Calculated properties

- BaGe<sub>2</sub> [P-3m1]: r²SCAN+D3(BJ) electronic density of states near the Fermi level (within about 0.2 eV) 0.099 states/eV per atom
- HfTaC [P3m1]: DFT (PBEsol) electronic density of states near the Fermi level (within about 0.2 eV) 0.927 states/eV per atom, Fermi velocity averaged over the Fermi surface 3.051 10⁵ m/s, direction-averaged Drude plasma frequency 4.557 eV, in-plane Drude plasma frequency 4.561 eV, unscreened plasma frequency along c 4.547 eV, direction-averaged resistivity scaling figure of merit (ρ<sub>0λ</sub>) 8.402 10⁻¹⁶ Ω m²
- hcp Sc [P63/mmc], at 3 GPa: DFT (PBEsol) electronic density of states near the Fermi level (within about 0.2 eV) 1.855 states/eV per atom, Fermi velocity averaged over the Fermi surface 2.451 10⁵ m/s, direction-averaged Drude plasma frequency 4.144 eV, in-plane Drude plasma frequency 3.367 eV, unscreened plasma frequency along c 5.369 eV, direction-averaged resistivity scaling figure of merit (ρ<sub>0λ</sub>) 8.306 10⁻¹⁶ Ω m²
- L12 Sn<sub>3</sub>La [Pm-3m]: DFT (PBEsol) (remark: doubtful) electronic density of states near the Fermi level (within about 0.2 eV) 0.584 states/eV per atom, Fermi velocity averaged over the Fermi surface 6.270 10⁵ m/s
- Al<sub>4</sub>Co [I4/m]: PBE+D2 electronic density of states near the Fermi level (within about 0.2 eV) 0.469 states/eV per atom
- alpha-AuTi: r2SCAN meta-GGA electronic density of states near the Fermi level (within about 0.2 eV) 0.503 states/eV per atom, Fermi velocity averaged over the Fermi surface 4.447 10⁵ m/s, direction-averaged Drude plasma frequency 4.080 eV, in-plane Drude plasma frequency 4.519 eV, unscreened plasma frequency along c 3.019 eV, direction-averaged resistivity scaling figure of merit (ρ<sub>0λ</sub>) 14.01 10⁻¹⁶ Ω m²
- rock-salt TiC [Fm-3m], biaxial ε<sub>∥</sub> = -1.2%, (001) plane: DFT (PBE) electronic density of states near the Fermi level (within about 0.2 eV) 0.148 states/eV per atom, E<sub>strain</sub> 5.454 meV atom⁻¹, average in-plane stress (tensile positive) -7.365 GPa
- θ-TaN [P-6m2]: DFT (PBE) electronic density of states near the Fermi level (within about 0.2 eV) 0.032 states/eV per atom
- GaRhLi<sub>2</sub> [F-43m]: DFT (PBEsol) electronic density of states near the Fermi level (within about 0.2 eV) 0.328 states/eV per atom, Fermi velocity averaged over the Fermi surface 7.787 10⁵ m/s, arithmetic mean of the Voigt and Reuss shear moduli 39.10 GPa, modulus of elasticity (Hill average) 102.7 GPa, stiffness matrix element C11 115.7 GPa, stiffness matrix element C12 79.44 GPa
- double hexagonal close-packed La: r2SCAN meta-GGA electronic density of states near the Fermi level (within about 0.2 eV) 1.529 states/eV per atom, Fermi velocity averaged over the Fermi surface 3.086 10⁵ m/s, arithmetic mean of the Voigt and Reuss shear moduli 13.79 GPa, modulus of elasticity (Hill average) 34.50 GPa, stiffness matrix element C11 42.72 GPa, stiffness matrix element C12 16.96 GPa [experimental value: shear modulus 15 GPa (298 K), Young's modulus 38.4 GPa (hexagonal, 298 K)]
- CaF2-type Al<sub>2</sub>Pt, biaxial ε<sub>∥</sub> = +0.8%, (110) plane: r2SCAN meta-GGA electronic density of states near the Fermi level (within about 0.2 eV) 0.377 states/eV per atom, Fermi velocity averaged over the Fermi surface 10.30 10⁵ m/s, direction-averaged Drude plasma frequency 8.151 eV, direction-averaged resistivity scaling figure of merit (ρ<sub>0λ</sub>) 8.197 10⁻¹⁶ Ω m², E<sub>strain</sub> 1.328 meV atom⁻¹, average in-plane stress (tensile positive) 1.483 GPa
- B11 AgZr [P4/nmm]: r2SCAN meta-GGA electronic density of states near the Fermi level (within about 0.2 eV) 0.540 states/eV per atom, Fermi velocity averaged over the Fermi surface 5.072 10⁵ m/s
- α-Zr [P6<sub>3</sub>/mmc], ε = +2.4% along [11-20], all other strain components zero: r2SCAN meta-GGA electronic density of states near the Fermi level (within about 0.2 eV) 0.863 states/eV per atom, direction-averaged Drude plasma frequency 4.002 eV, direction-averaged resistivity scaling figure of merit (ρ<sub>0λ</sub>) 14.63 10⁻¹⁶ Ω m², E<sub>strain</sub> 5.883 meV atom⁻¹, uniaxial tensile stress (negative in compression) 3.325 GPa
- TiNbN<sub>2</sub> [R3m]: DFT (PBEsol) electronic density of states near the Fermi level (within about 0.2 eV) 0.544 states/eV per atom, Fermi velocity averaged over the Fermi surface 4.176 10⁵ m/s, arithmetic mean of the Voigt and Reuss shear moduli 64.80 GPa, modulus of elasticity (Hill average) 177.6 GPa, stiffness matrix element C11 301.0 GPa, stiffness matrix element C12 176.9 GPa
- C15 HfZn2 [Fd-3m], -0.8% biaxial strain in the (001) plane: DFT (PBE) electronic density of states near the Fermi level (within about 0.2 eV) 1.115 states/eV per atom
- RuTiCN [P3m1], in the TiNbCN lattice: WC electronic density of states near the Fermi level (within about 0.2 eV) 0.480 states/eV per atom, Fermi velocity averaged over the Fermi surface 3.255 10⁵ m/s
- Ni<sub>2</sub>Pt<sub>3</sub> [P-3m1], in the Al<sub>3</sub>Ni<sub>2</sub> lattice: vdW-DF2 electronic density of states near the Fermi level (within about 0.2 eV) 1.958 states/eV per atom
- fluorite-type Ga<sub>2</sub>Au, biaxial ε<sub>∥</sub> = +1.5%, (001) plane: vdW-DF-C09 electronic density of states near the Fermi level (within about 0.2 eV) 0.322 states/eV per atom, Fermi velocity averaged over the Fermi surface 11.40 10⁵ m/s, average in-plane stress (tensile positive) 0.763 GPa
- L12 Ni<sub>3</sub>Ge, ε = +2.4% along [111], all other strain components zero: DFT (PBEsol) (remark: doubtful) electronic density of states near the Fermi level (within about 0.2 eV) 0.491 states/eV per atom
- epsilon-ZrH2 [I4/mmm], at 8 GPa: r2SCAN meta-GGA electronic density of states near the Fermi level (within about 0.2 eV) 0.173 states/eV per atom, Fermi velocity averaged over the Fermi surface 4.982 10⁵ m/s, direction-averaged Drude plasma frequency 3.952 eV, in-plane Drude plasma frequency 3.903 eV, unscreened plasma frequency along c 4.048 eV, direction-averaged resistivity scaling figure of merit (ρ<sub>0λ</sub>) 19.01 10⁻¹⁶ Ω m²
- cubic SnMg<sub>2</sub>, +3% biaxial strain parallel to (001), zero out-of-plane strain: DFT (PBEsol) electronic density of states near the Fermi level (within about 0.2 eV) 0.103 states/eV per atom, E<sub>strain</sub> 13.82 meV atom⁻¹, average in-plane stress (tensile positive) 2.673 GPa
- tetragonal ZnNi: DFT (PBEsol) electronic density of states near the Fermi level (within about 0.2 eV) 0.298 states/eV per atom, Fermi velocity averaged over the Fermi surface 7.277 10⁵ m/s, direction-averaged Drude plasma frequency 6.371 eV, in-plane Drude plasma frequency 5.458 eV, unscreened plasma frequency along c 7.886 eV, direction-averaged resistivity scaling figure of merit (ρ<sub>0λ</sub>) 9.755 10⁻¹⁶ Ω m²
- C15 TaV2 [Fd-3m], at 6 GPa: DFT (PBEsol) electronic density of states near the Fermi level (within about 0.2 eV) 1.259 states/eV per atom, direction-averaged Drude plasma frequency 3.578 eV, direction-averaged resistivity scaling figure of merit (ρ<sub>0λ</sub>) 8.607 10⁻¹⁶ Ω m²
- SrCd [Pm-3m], +3.38% shear strain between [001] and [110]: DFT-LDA electronic density of states near the Fermi level (within about 0.2 eV) 0.639 states/eV per atom, Fermi velocity averaged over the Fermi surface 5.909 10⁵ m/s, E<sub>strain</sub> 2.694 meV atom⁻¹, shear stress 0.871 GPa
- ZnNaGe [P4/nmm]: WC (remark: doubtful) electronic density of states near the Fermi level (within about 0.2 eV) 0.283 states/eV per atom
- YNi2 [Fd-3m]: r2SCAN meta-GGA (remark: doubtful) electronic density of states near the Fermi level (within about 0.2 eV) 0.482 states/eV per atom
- AlCu [R-3m]: DFT-LDA electronic density of states near the Fermi level (within about 0.2 eV) 0.324 states/eV per atom, Fermi velocity averaged over the Fermi surface 9.157 10⁵ m/s
- C15 Pt<sub>2</sub>Y: r2SCAN meta-GGA electronic density of states near the Fermi level (within about 0.2 eV) 0.503 states/eV per atom
- anti-NiAs-type NbN: WC electronic density of states near the Fermi level (within about 0.2 eV) 0.202 states/eV per atom, Fermi velocity averaged over the Fermi surface 4.710 10⁵ m/s
- B2 GaRu, under 4.5 GPa: r2SCAN meta-GGA electronic density of states near the Fermi level (within about 0.2 eV) 0.829 states/eV per atom, Fermi velocity averaged over the Fermi surface 5.069 10⁵ m/s
- rutile-type OsO<sub>2</sub>, biaxial ε<sub>∥</sub> = -3%, (110) plane: DFT (PBEsol) electronic density of states near the Fermi level (within about 0.2 eV) 0.529 states/eV per atom, direction-averaged Drude plasma frequency 3.731 eV, direction-averaged resistivity scaling figure of merit (ρ<sub>0λ</sub>) 12.49 10⁻¹⁶ Ω m², E<sub>strain</sub> 51.21 meV atom⁻¹, average in-plane stress (tensile positive) -27.39 GPa
- Cu3Au-type Cu<sub>3</sub>Pt: r2SCAN meta-GGA electronic density of states near the Fermi level (within about 0.2 eV) 0.409 states/eV per atom, Fermi velocity averaged over the Fermi surface 5.624 10⁵ m/s, direction-averaged Drude plasma frequency 6.798 eV, direction-averaged resistivity scaling figure of merit (ρ<sub>0λ</sub>) 8.816 10⁻¹⁶ Ω m²